Computed values

1. hexagonal germanium dioxide(0001) surface, 5.8 Å thick film: PBE mean distance to the nearest neighbour 1.729 Å, distance between the film's outermost nuclei 5.108 Å, shortest distance between two atoms 1.662 Å
2. TiSn2S6 [C2/m], sheet, 1 layer: PBE+D3(BJ) mean distance to the nearest neighbour 2.504 Å, height between the outermost atoms 2.983 Å, lattice constant a 3.569 Å, lattice constant b 18.77 Å
3. NbTiB₂(100) surface [Pmn2₁], 6.2 Å thick film: PBE mean distance to the nearest neighbour 2.028 Å, distance between the film's outermost nuclei 4.688 Å, shortest distance between two atoms 1.734 Å
4. Co₂HfSc(110) surface [Fm3̄m], 8.9 Å thick film: PBE mean distance to the nearest neighbour 2.594 Å, distance between the film's outermost nuclei 6.920 Å, shortest distance between two atoms 2.530 Å
5. NiMnCl₂I₂ [Cm], two-dimensional structure, 2 monolayers: rev-vdW-DF2 mean distance to the nearest neighbour 2.561 Å, height between the outermost atoms 9.220 Å, mean spacing of the layers 6.224 Å
6. TlCsClI(110) surface [P4mm], 13.7 Å thick film: PBEsol mean distance to the nearest neighbour 3.115 Å, distance between the film's outermost nuclei 10.19 Å, shortest distance between two atoms 2.840 Å
7. 1T-titanium diselenide, two-dimensional structure, 5 monolayers: PBE+D3(BJ) mean distance to the nearest neighbour 2.542 Å, height between the outermost atoms 26.74 Å, mean spacing of the layers 5.901 Å
8. TiHfGe₂(010) surface [Amm2], 5.7 Å thick film: PBEsol mean distance to the nearest neighbour 2.671 Å, distance between the film's outermost nuclei 4.108 Å, shortest distance between two atoms 2.593 Å
9. In₆As₃SbP₂(101̄0) surface [P31m], 19.3 Å thick film: PBEsol mean distance to the nearest neighbour 2.586 Å, distance between the film's outermost nuclei 17.75 Å, shortest distance between two atoms 2.489 Å
10. Ga (gallium), thin (010)-oriented layer, thickness of about 12 Å, with substitution of the outermost Ga by Hg: PBE mean distance to the nearest neighbour 2.794 Å, height between the outermost atoms 10.87 Å, distance from a replaced site to the nearest atom of the rest of the film 3.084 Å
11. ReVSi₄, thin (100)-oriented layer, film thickness ca. 8 Å, Miller indices {001} in the underlying tetragonal lattice, Sn substitution at the outermost Si positions: PBEsol mean distance to the nearest neighbour 2.645 Å, height between the outermost atoms 7.650 Å, distance from a replaced site to the nearest atom of the rest of the film 2.953 Å
12. TaAs2 [C2/m], (110) surface, 6.2 Å film: PBEsol mean distance to the nearest neighbour 2.596 Å, distance between the film's outermost nuclei 5.261 Å, shortest distance between two atoms 2.562 Å
13. ZnMgO₂(112̄0) surface [R3̄m], 9.1 Å thick film: PBE mean distance to the nearest neighbour 2.052 Å, distance between the film's outermost nuclei 7.523 Å, shortest distance between two atoms 2.000 Å
14. NiPdSi(101̄0) surface [P6̄2m], 10.7 Å thick film: PBE mean distance to the nearest neighbour 2.352 Å, distance between the film's outermost nuclei 9.292 Å, shortest distance between two atoms 2.283 Å
15. Si₂CN₄(100) surface [Aea2], 5.5 Å thick film: PBE mean distance to the nearest neighbour 1.468 Å, distance between the film's outermost nuclei 4.210 Å, shortest distance between two atoms 1.202 Å
16. GdNiSi [P4/nmm], (100) surface, 10.1 Å film: PBEsol mean distance to the nearest neighbour 2.463 Å, distance between the film's outermost nuclei 8.140 Å, shortest distance between two atoms 2.266 Å
17. Ca2NCl [P-3m1], (11-20) surface, 3.6 Å film: PBE mean distance to the nearest neighbour 2.328 Å, distance between the film's outermost nuclei 2.913 Å, shortest distance between two atoms 2.200 Å
18. FeCoB2 [Pmn21], (100) surface, 6.0 Å film: PBEsol mean distance to the nearest neighbour 1.917 Å, distance between the film's outermost nuclei 4.406 Å, shortest distance between two atoms 1.776 Å
19. Mo₂W(110) surface [I4/mmm], 11.1 Å thick film: r²SCAN mean distance to the nearest neighbour 2.665 Å, distance between the film's outermost nuclei 8.778 Å, shortest distance between two atoms 2.633 Å
20. Li₃Hg(110) surface [Fm3̄m], 4.6 Å thick film: PBE mean distance to the nearest neighbour 2.847 Å, distance between the film's outermost nuclei 3.098 Å, shortest distance between two atoms 2.830 Å
21. MoPt [Pmma], (100) surface, 4.5 Å film: PBE mean distance to the nearest neighbour 2.621 Å, distance between the film's outermost nuclei 2.344 Å, shortest distance between two atoms 2.576 Å
22. MoTaV₂C₄(010) surface [C2/m], 6.0 Å thick film: PBEsol mean distance to the nearest neighbour 1.997 Å, distance between the film's outermost nuclei 4.569 Å, shortest distance between two atoms 1.914 Å
23. AuNaSe(112̄0) surface [P6₃/mmc], 4.4 Å thick film: PBEsol mean distance to the nearest neighbour 2.565 Å, distance between the film's outermost nuclei 2.972 Å, shortest distance between two atoms 2.411 Å
24. Ti₂Te₂P [R3̄m], two-dimensional structure, 2 monolayers: r2SCAN+D3(BJ) mean distance to the nearest neighbour 2.592 Å, height between the outermost atoms 15.93 Å, mean spacing of the layers 9.652 Å
25. CdMg₄O₅(010) surface [Immm], 8.7 Å thick film: PBEsol mean distance to the nearest neighbour 2.125 Å, distance between the film's outermost nuclei 6.919 Å, shortest distance between two atoms 2.067 Å
26. TiWS₂Se₂ [Cm], two-dimensional structure, 2 monolayers: PBE+D3(BJ) mean distance to the nearest neighbour 2.448 Å, height between the outermost atoms 9.366 Å, mean spacing of the layers 6.082 Å
27. PdZnMg₂(110) surface [Fm3̄m], 6.9 Å thick film: PBE mean distance to the nearest neighbour 2.748 Å, distance between the film's outermost nuclei 4.695 Å, shortest distance between two atoms 2.653 Å
28. TiMoC [P3m1], (11-20) surface, 4.5 Å film: PBEsol mean distance to the nearest neighbour 2.026 Å, distance between the film's outermost nuclei 2.959 Å, shortest distance between two atoms 1.997 Å
29. Cs2ZrPAs [Immm], (010) surface, 10.7 Å film: PBE mean distance to the nearest neighbour 2.944 Å, distance between the film's outermost nuclei 9.216 Å, shortest distance between two atoms 2.507 Å
30. TiHfGe₂Si₂(110) surface [F222], 4.4 Å thick film: PBE mean distance to the nearest neighbour 2.481 Å, distance between the film's outermost nuclei 2.997 Å, shortest distance between two atoms 2.443 Å
31. ZnGeSb2 [P-4m2], sheet, 1 layer: rev-vdW-DF2 mean distance to the nearest neighbour 2.768 Å, height between the outermost atoms 3.608 Å, lattice constant a 4.198 Å
32. HgTe (mercury telluride) [F4̄3m], (110) surface plane, 4.6 Å thick film: PBEsol mean distance to the nearest neighbour 2.743 Å, distance between the film's outermost nuclei 2.815 Å, shortest distance between two atoms 2.743 Å